Calculated properties

formula  symmetry  theory  mean separation ⟨d⟩ between tantalum and its 5 closest neighbors [Å]
LiTa3O8  P21/c  DFT-r2SCAN  1.961
monoclinic Ta2NaKS6  Cm, no. 8  DFT-PBEsol  2.367